* TiSnS3Te (space group P3m1), Sb substituting for Te, 1 in 4: PBE+D3(BJ) density of electronic states g(E) within roughly 0.4 eV on either side of the Fermi level 0.264 states/eV per atom
* rock salt TiN: PBE density of electronic states g(E) within roughly 0.4 eV on either side of the Fermi level 0.420 states/eV per atom
* Fe<sub>2</sub>VN<sub>3</sub> (space group P3m1, trigonal), neutral vanadium vacancy defect, supercell size: 24 atoms: PBEsol (remark: doubtful) density of electronic states g(E) within roughly 0.4 eV on either side of the Fermi level 0.573 states/eV per atom
* NaCl-type SnAs: LDA density of electronic states g(E) within roughly 0.4 eV on either side of the Fermi level 0.393 states/eV per atom
* Ta<sub>2</sub>Si<sub>3</sub>C<sub>5</sub> (space group Cm, monoclinic), substitutional arsenic impurity at the carbon site (site 2 of 5), 1/15 substitution: PW91 density of electronic states g(E) within roughly 0.4 eV on either side of the Fermi level 0.233 states/eV per atom
* ordered ScGa<sub>0.5</sub>Al<sub>0.5</sub> (space group Cmmm, orthorhombic): PBE density of electronic states g(E) within roughly 0.4 eV on either side of the Fermi level 0.663 states/eV per atom
* V<sub>4</sub>C<sub>3</sub>N (space group Pm-3m, cubic), neutral vanadium vacancy defect (next to 4 C and 2 N), supercell size: 32 atoms: LDA density of electronic states g(E) within roughly 0.4 eV on either side of the Fermi level 0.499 states/eV per atom
* ordered Hf<sub>0.75</sub>Zr<sub>0.25</sub>N (space group P4/mmm, tetragonal), neutral nitrogen vacancy defect (next to 2 Hf and 4 Zr), supercell size: 32 atoms: r²SCAN density of electronic states g(E) within roughly 0.4 eV on either side of the Fermi level 0.281 states/eV per atom
* SnCuO<sub>2</sub>, substitutional gallium impurity at the copper site in a sheet, Ga doping level: 25%: PBEsol (remark: doubtful: the average over energy may be far from the value at the Fermi level itself, and can even change the other way) density of electronic states g(E) within roughly 0.4 eV on either side of the Fermi level 0.170 states/eV per atom
* Ga<sub>3</sub>AlN<sub>3</sub>P (space group P3m1, trigonal): PBE density of electronic states g(E) within roughly 0.4 eV on either side of the Fermi level 0.052 states/eV per atom
* Sr<sub>2</sub>NbPbO<sub>6</sub> (space group P4/mmm, tetragonal): PBE density of electronic states g(E) within roughly 0.4 eV on either side of the Fermi level 0.100 states/eV per atom
* HfCoNiSi<sub>2</sub> (space group C2/m, monoclinic), neutral nickel vacancy defect, supercell size: 30 atoms: vdW-DF-cx density of electronic states g(E) within roughly 0.4 eV on either side of the Fermi level 0.585 states/eV per atom